Simulation summary

Within r2SCAN+rVV10//rev-vdW-DF2, the reaction Al(CH3)3* → Al(CH3)2* + CH3* on Al-terminated RuAl(100) precovered with 2.5 (EtCp) per nm² (1.61 nm² cell) (remark: the same calculation in rev-vdW-DF2 missed its lab check on clean surfaces' barriers; the barrier may be far too high, as the path may not begin at the reactant's lowest pose; the saddle has no imaginary mode on a rigid slab; the layer rearranges into a higher form than its reference, and a lower one may exist; the search may have missed a lower arrangement of the layer; it binds differently on the clean surface; the clean surface's cell may differ in width) is found to have a transition-state energy relative to that on the clean surface, both referenced to the gas phase of 0.60 eV.
Within optB88-vdW on rev-vdW-DF2 geometries, an ordered monolayer of the thiol C6H6S (R-SH → RS* + ½ H2, R = phenyl) on bare (100)-oriented ZrN surface (3.82 × 10¹⁴ molecules/cm², 2 per cell) (remark: not checked against measurements; noisy by about 0.05 eV) is found to have a substrate workfunction (WF) before SAM deposition of 2.71 eV.
Within r2SCAN ΔSCF on r2SCAN+rVV10 geometries, a C atom (bonded to 3 C and Ru) of intact adsorbed Ru(EtCp)2 on bare β-Si3N4(0001) (coverage 0.67 per nm²) (remark: its lab check passed, but had no case like this; the surface is metastable, as it has a lower form; partly dissociated, with a bond stretched by over 18%; less sure, as electrons probably drifted into a level that the hole pulls down) is found to have a C 1s BE (vs. E$_{vac}$ of the adsorbate-free surface, one-point calibration to experiment) of 290.95 eV.
Within HSE06-D3(BJ)//r2SCAN+rVV10, the reaction O-Ta(NtBu)(NEt2)2* + H2O → O-Ta(NtBu)(NEt2)(OH)* + HNEt2 (co-reactant's ligand exchange; following O-H* + Ta(NtBu)(NEt2)3 → O-Ta(NtBu)(NEt2)2* + HNEt2; the grafted Ta is bonded to one O and one OH of the surface) on hydroxylated (0001) surface of hexagonal La$_2$O$_3$ with 10.0 OH groups per nm² (1.20 nm² surface cell) (remark: r2SCAN+rVV10 missed its lab check on barriers; the barrier may be largely the molecule's release from another site) is found to have a forward reaction barrier from the adsorbed state of 0.38 eV, a TS energy vs. separated reactants of -0.45 eV, a reverse barrier from the adsorbed products of 0.32 eV and an overall activation energy, largest rise from any state to a later one, with desorption included of 0.57 eV.
A surface Zn atom (bonded to 3 O, and to O of the adsorbate; level with the adsorbate-free surface's top heavy atom) beside intact adsorbed EtOH on clean (10$\bar{1}$0) surface of wurtzite ZnO (at a coverage of 0.75/nm²) was studied in r2SCAN ΔSCF on r2SCAN+rVV10 geometries (remark: its calibration, in a metal, may not carry over), where its Zn 2p3/2 BE (vs. E$_{vac}$ of the adsorbate-free surface, one-point calibration to experiment) equals 1026.30 eV.
Within HSE06 on r2SCAN geometries, an O atom (bonded to 2 In, 1 Ga and 1 Zn; 3.52 Å from the defect) at an O vacancy with one H 2.6 Å away (charge -1; as H on metal; the missing O was bonded to 3 In and 1 Zn; the metals nearest to the vacant site are Ga at 1.7 Å, In at 1.7 Å, In at 2.5 Å, In at 2.9 Å and Zn at 3.2 Å) in In-Ga-Zn oxide (amorphous, 4:1:1 metal atomic ratio) (remark: such values missed their lab check; a learned potential made the glass; metals trap two of the electrons, and in HSE06 such forms are almost never as stable as charge +1) is found to have a ¹⁷O NMR quadrupolar coupling parameter C_Q of -2.44 MHz.
Within DD-PBE0 on HSE06 geometries, a Cr-on-Si substitution ($\mathrm{Cr_{Si}}$) in sinoite (Si$_2$N$_2$O) (charge -2, spin 2, about C1 symmetry, nucleus: Si with 1 O at 1.63 Å and 3 N at 1.64 to 1.74 Å, 3.04 Å from the atom with the most spin) (remark: the isotropic part lacks core polarization) is found to have a ²⁹Si isotropic hf coupling (A$_{xx}$ + A$_{yy}$ + A$_{zz}$)/3 of -7.85 MHz and an axial spin-dipolar term b of the ²⁹Si A-tensor (A∥ = a$_{iso}$ + 2b) of -0.61 MHz.
the decomposition of surface-bound CCH$_2$CHCCCHCHC to surface-bound CCHCHCCCHCHC and hydrogen adatom on Ir(100) was studied in harmonic transition-state theory on r2SCAN+rVV10//rev-vdW-DF2 (remark: the same calculation in rev-vdW-DF2 missed its lab check on barriers), where its log10 k$_f$(200 °C) in s⁻¹ equals 6.3, its log10 k$_f$(300 °C) in s⁻¹ equals 7.5, its log10 k$_f$(400 °C) in s⁻¹ equals 8.4 and its log10 of the reverse rate constant in s⁻¹ at 300 °C, per site at unit coverages equals 3.6.
Within r2SCAN, Ag at the coincidence interface of Mo(110) with O-terminated α-quartz SiO2(0001) (most stable interstitial site, one solute atom per 1.19 nm², matched at 17:6 surface cells, rotated by 4.7°, SiO2 strained by -0.9% and -4.3%) (remark: not checked against measurements; an idealized interface, with no sites tried inside the SiO2; the partner has distorted) is found to have a segregation energy relative to a substitutional site in bulk Mo (negative = favorable segregation) of -1.82 eV.
the reaction Ni(tmeda)Cl2(g) + 3 Al(CH3)3(g) → NiAl(s) + 2 Al(CH3)2Cl(g) + tmeda(g) + 5 CH3(g) (tmeda: tetramethylethylenediamine) was studied in RPBE//rev-vdW-DF2 (remark: this method missed its lab check, putting depositions too far uphill), where its electronic reaction energy ΔE$_r$ equals 5.09 eV, its free energy change of the reaction at 200 °C, 1 bar of each gas equals 1.77 eV, its free energy change of the reaction at 300 °C, 1 bar of each gas equals 1.18 eV and its free energy change of the reaction at 400 °C, 1 bar of each gas equals 0.61 eV.
an additional titanium atom in the amorphous HfO$_2$ matrix (total charge +1, E$_F$ halfway between the band edges, sample mean over cells with the metal at each cell's lowest-energy site) was studied in PBEsol on r2SCAN geometries (remark: not checked against measurements; a learned potential made the glass; an electronic state is unsure; the glass settled further in some cells; charge or spin leaves the guest in some cells; this method may prefer other sites), where its solution energy with bulk titanium as the reference state equals -0.85 eV and its E$_{sol}$ vs. isolated Ti atom equals -6.67 eV.
Within r2SCAN+rVV10, a 6-atom Rh cluster on hydroxylated monoclinic HfO2(-111), with 2.3 terminal OH and 2.3 bridging OH per nm² (lowest form found, unreacted with the surface) (remark: this method missed its lab check; rests on an intact structure that is metastable against reacting with the surface) is found to have a ΔE of fission into supported clusters of size 4 and 2 of 2.25 eV and a ΔE of fission into supported clusters of size 3 and 3 of 2.88 eV.
polar orthorhombic (Pca21) Hf0.5Zr0.5O2 with Ba on 6.25% of the cation sites and compensating vacancies on 3.12% of the O sites ((111) film at 0% biaxial strain, one quasi-random Hf15Zr15Ba2O62 cell, lowest unconstrained path found for polarization reversal in 32 formula units) was studied in HSE06 on r2SCAN+rVV10 geometries (remark: not checked against measurements; the path passes a structure below both polar states), where its energy barrier for polarization reversal equals 32.8 meV per formula unit.
A Si atom (bonded to 3 Si at 2.35 to 2.50 Å; 2.0 Å from the defect's centre; 7.6 Å into the Si0.75Ge0.25 from the other interface) at a Si vacancy (charge -1; spin moment 1 μB; 7.6 Å into the Si0.75Ge0.25 from the interface) in a stack of epi-Si$_{0.75}$Ge$_{0.25}$ on (001) Si with no strain relaxation was studied in PBEsol ΔSCF on HSE06 geometries (remark: atoms' shifts narrowly missed their lab check; one small model of the interface; the mean of any spin-split line; includes a move of the unpaired electrons, which photoemission may not show; the frozen core made Si's shifts 12% too large in test molecules), where its defect-induced shift in the Si 2p binding energy of the same atom equals -0.29 eV.
IrCl3 adsorbed on Si-terminated IrSi(011) (axes b < a < c) precovered with 12.7 H per nm² (1.57 nm² cell) was studied in r2SCAN+rVV10//rev-vdW-DF2 (remark: the same calculation in rev-vdW-DF2 missed its lab check on clean surfaces; it may split as it lands; a bond is so stretched that an adsorbate may be little more than its pieces; an adsorbed state may be short-lived), where its ΔΔE_ads vs. clean surface (positive = weaker binding) equals 0.69 eV.
cyclic CCCHCHCHCH adsorbed on the Rh(100) surface was studied in rev-vdW-DF2, where its shortest adsorbate-to-substrate C–Rh bond distance equals 2.01 Å and its longest intra-adsorbate C-C bond length equals 1.43 Å.
A vacancy of B in BN (F-43m) (net spin 2 μB at charge +1 and 3 μB at charge 0, in a metastable form at charge +1) was studied in HSE06 (remark: may be a broken-symmetry spin state; such values missed their lab check), where its PL FWHM (0 K, electron capture, initial charge +1) equals 0.47 eV.
Within r2SCAN ΔSCF on r2SCAN+rVV10 geometries, an Al atom (in CH2AlCl; bonded to C and Cl, and to C of the surface) of reacted AlMe2Cl (split into CH2AlCl (on C), CH3 (on C) and H (on C)) on bare diamond(100), with symmetric dimers (2×1) (at a coverage of 0.99/nm²) (remark: not checked against measurements; other products may be lower) is found to have a ΔBE(Al 2p3/2) vs. Al bonded to 2 C and Cl in AlMe2Cl(g) of -0.63 eV, a ΔE$_{IS}$(Al 2p3/2) vs. Al bonded to 2 C and Cl in gaseous AlMe2Cl of 1.20 eV and a screening contribution to the Al 2p3/2 CLS relative to gas-phase DMACl (Al bonded to 2 C and Cl) of -1.83 eV.
Within CCSD(T) with a fixed core hole on r2SCAN+rVV10 geometries, a C atom (bonded to 3 H and S) of gaseous methanethiol (MeSH) (molecule in isolation) is found to have a C 1s chemical shift referenced to the carbon atom bonded to 4 H in the free CH$_4$ molecule of 0.66 eV.
Within RPBE//rev-vdW-DF2, SiH3Cl adsorbed on Si-terminated C54-TiSi2(111) precovered with 10.3 CH3 per nm² (1.36 nm² cell) (remark: the same calculation in rev-vdW-DF2 missed its lab check on clean surfaces; the surface itself rearranges; the layer rearranges into a lower form than its reference; a pose with a barely broken bond is lower; an adsorbed state may be short-lived; the layer has a lower arrangement that the search missed; may include a further rebuilding of the surface) is found to have a ΔΔE_ads vs. clean surface (positive = weaker binding) of 0.00 eV.
An Al atom (bonded to 4 O at 1.73 to 1.82 Å; 4.1 Å from the defect's centre; 4.6 Å into the amorphous Al2O3 from the interface at the Ga face (0001) of GaN) at interstitial H (charge -1; 3.3 Å into the amorphous Al2O3 from the interface at the Ga face (0001) of GaN) in a stack of Al$_2$O$_3$ on (0001) GaN was studied in HSE06 ΔSCF (remark: atoms' shifts narrowly missed their lab check; one small model of the interface; the glass has partly ordered; includes a wider rearrangement of the stack; the frozen core made Al's shifts 12% off in test molecules), where its defect-induced shift in the Al 2p binding energy of the same atom equals 0.06 eV.
An ordered monolayer of the phosphonic acid C6H7O3P (R-PO(OH)2 → RPO3H* + H*, R = phenyl, H* on a surface anion) on bare (1$\bar{1}$02)-oriented α-Al$_2$O$_3$ substrate (4.11 × 10¹⁴ molecules/cm², 2 per cell) was studied in rev-vdW-DF2 (remark: this kind of calculation missed its lab check; such changes were mostly too negative; protons moved, so the layer isn't quite the equation's product), where its Φ$_{coated}$ − Φ$_{uncoated}$ (step in E$_{vac}$ at zero band bending) equals -0.78 eV.
oxygen vacancy near the interface of (0001)-oriented GaN with Al$_2$SiO$_5$ (2.4 Å into the amorphous Al2SiO5 from interface 1, the Ga face, (0001), of GaN against Al2SiO5, total charge +1, reaction: among the atoms of Si-H-Si, a step that breaks O-Al, O-Si, O-Al and Si-H and forms O-H, Al-O and Si-Si) was studied in HSE06 + transition-state theory with a kT/h prefactor (remark: one path at one site in one model; a more direct path may be much lower; not checked against measurements), where its log10(k$_{forward}$ [s⁻¹]), ZPE included, at 125 °C equals -21.8 and its log10(k$_{forward}$ [s⁻¹]), ZPE included, at 400 °C equals -7.4.
Within rev-vdW-DF2, Ni(CO)$_4$ adsorbed on the mixed nickel/silicon-terminated (111) face of NiSi already covered with 3.5 CH$_3$ species per square nanometer (surface cell area 1.16 nm²) (remark: this method missed its lab check on clean surfaces) is found to have an adsorption energy E$_{ads}$ (negative = bound) of -0.37 eV.
An ordered monolayer of the sulfonic acid C4H10O3S (R-SO3H → RSO3* + ½ H2, R = butyl) on (111) face of bare nickel was studied in optB88-vdW on rev-vdW-DF2 geometries (remark: not checked against measurements; a small difference, which magnifies errors), where its ΔE$_{rxn}$ per additional molecule for a coverage change from 3.21 to 3.85 nm⁻² (exothermic if negative) equals -1.0 eV and its ΔE$_{rxn}$ per additional molecule for a coverage change from 3.85 to 4.81 nm⁻² (exothermic if negative) equals -2.0 eV.
An In atom (with a share of the trapped electrons; neighbours O at 2.07, 2.15, 2.23 and 2.28 Å; nearest metal In at 2.83 Å; 3.31 Å from the defect) at interstitial H (charge -1; as a hydroxyl; nearest metals In at 2.6 Å, In at 3.0 Å, In at 3.0 Å, In at 3.3 Å and In at 3.3 Å) in amorphous In-Zn oxide (In:Zn = 5:1) was studied in r2SCAN (remark: a learned potential made the glass; the structure isn't a minimum in HSE06; it may ionize in a larger cell; metals trap two of the electrons, and in HSE06 such forms are almost never as stable as charge +1; includes a lasting rearrangement of the glass), where its change in atomic-sphere s occupancy Δn$_s$ (same atom, with the defect minus without) equals 0.09.
Within RPBE on rescaled r2SCAN geometries, C bound to the B vacancy in HfB$_2$ (P6/mmm) (remark: not checked against measurements) is found to have a log₁₀ c$_v$ for 50% C trapping at 100 °C (c$_v$ in vacancies per host atom) of -78.1, a log₁₀ c$_v$ for 50% C trapping at 400 °C (c$_v$ in vacancies per host atom) of -43.4 and a log₁₀ c$_v$ for 50% C trapping at 800 °C (c$_v$ in vacancies per host atom) of -27.3.
the aqueous cleavage of the W-O bond of WO2(OH)-OWO2OH (a cluster model of WO3) by F⁻ (4 further explicit waters, etchant at 1 mol/L, a path on which the metal first binds the new group) was studied in LC-ωPBE-D3(BJ)/SMD//B3LYP-D4 (remark: this method missed its lab check; includes the metal's uptake of water; the metal may hold too few waters; forms with a further bridge, which can be much lower, were left out), where its ΔG of the product complex vs. separated reactants (25 °C) equals -59.4 kJ mol⁻¹.
The 12 O atoms (those within 4 Å of the defect) at an O vacancy holding one H (charge +1; as H on metal; the missing O was bonded to 1 Ga and 2 Zn; nearest metals Ga at 1.8 Å, Zn at 2.1 Å, Zn at 2.8 Å, Zn at 3.2 Å and Zn at 3.3 Å) in In-Ga-Zn oxide (amorphous, 1:1:4 metal atomic ratio) was studied in r2SCAN (remark: not checked against measurements; a learned potential made the glass; without the cell's charged background, about 0.2 eV higher per unit of positive charge), where its mean initial-state O 1s core-level shift (CLS) in binding energy vs. the same atoms without the defect equals 0.14 eV.
The Al-Li pair ($\mathrm{Al_{Si}}$–$\mathrm{Li_{i}}$) in low quartz (SiO$_2$) (ground-state configuration in each charge state) was studied in HSEsol (remark: not checked against measurements), where its P$_{min}$ (q = 0), lowest principal value of the elastic dipole tensor P$_{ij}$ (P > 0 for expansion) equals 1.4 eV, its median of the three elastic dipole tensor eigenvalues for the defect with charge 0 (positive when the crystal tends to expand) equals 2.1 eV and its largest principal value of the elastic dipole tensor in charge state 0 (positive for lattice expansion) equals 5.4 eV.
The Si-vacancy pair ($\mathrm{Si_{Hf}}$–$\mathrm{V_{O}}$) in HfZrO$_4$ (Pc) (polar orthorhombic phase, Hf and Zr in alternate (001) planes, charge -1, spin 1/2, on the O site with 2 Hf and 1 Zr at a mean 2.11 Å, about C1 symmetry, nucleus: O with 1 Si at 1.73 Å, 1 Hf at 2.09 Å and 1 Zr at 2.28 Å, 1.73 Å from the atom with the most spin) was studied in HSE06, where its ¹⁷O isotropic hyperfine coupling constant equals -14.9 MHz, its axial component of the ¹⁷O hyperfine tensor, (A∥ − A$_{iso}$)/2 equals -5.52 MHz, its Voronoi atomic spin population ρ equals 0.036 electrons, its s-orbital spin population in the atom's PAW sphere equals 0.002 electrons and its p-orbital spin population in the atom's PAW sphere equals 0.020 electrons.
An ordered monolayer of the carboxylic acid C12H22O2 (R-COOH → RCOO* + ½ H2, R = undec-10-enyl) on bare Au(111) (3.92 molecules per nm², 2 per cell) was studied in rev-vdW-DF2 (remark: this kind of calculation missed its lab check; such changes were mostly too negative; without the herringbone reconstruction), where its ΔΦ equals -0.59 eV.